First-principles data

| crystal | symmetry | system | theory | remark | result |
|---|---|---|---|---|---|
| ZnCd₄Se₅ | I4̄m2 | - | Stillinger-Weber (force field) | - | lowest q = 0 optical phonon frequency ν_opt (minus sign if imaginary) 50.58 1/cm |
| ReK₂RbO₄ | I4̄ | - | r2SCAN meta-GGA | - | atomic volume 19.3 Å³/atom |
| In₇P₂As₃Sb₂ | R3m | -0.75% [11̄00] uniaxial strain | PET-OMat-S (machine-learned potential) | - | lowest q = 0 optical phonon frequency ν_opt (minus sign if imaginary) 21.45 1/cm |
| Ga₃IrCa | I4mm | - | PET-OMat-S (machine-learned potential) | - | VRH shear modulus G 15.61 GPa; VRH-averaged elastic modulus E 43.23 GPa; stiffness matrix element C11 73.22 GPa; stiffness matrix element C12 45.00 GPa; stiffness matrix element C13 63.01 GPa; stiffness matrix element C33 105.9 GPa |
| Nb₂CN | Pmma | - | DFT-LDA | - | computed band-gap energy 0.00 eV |
| Ba3La4S9 | R3 | - | GGA-PBEsol | doubtful | direction-averaged hole mass m_h (harmonic mean) 1.068 mₑ |
| PdBaGe₃ | I4mm | under uniaxial strain of -3% in the [110] direction, other dimensions fixed | optB88-vdW | - | DOS near E_F (about ±0.2 eV) 0.400 states/eV per atom; strain energy per atom 7.080 meV/atom; uniaxial tensile stress (negative in compression) -3.601 GPa |
| C4N6 | Cmce | - | rVV10 | - | computed E_g^dir 1.289 eV |
| AlGaBN₃ | Imm2 | - | r2SCAN meta-GGA | - | ΔE_f -0.90 eV per atom |
| L10 VIr | P4/mmm | - | r2SCAN meta-GGA | - | ΔE_f -0.55 eV per atom |
| GaAlIn₂Ba₄O₁₀ | Imm2 | - | r2SCAN meta-GGA | - | B_0 112 GPa |
| MgGeN₂ | R3̄m | - | AFQMC | - | cohesive energy per atom 3.772 eV per atom |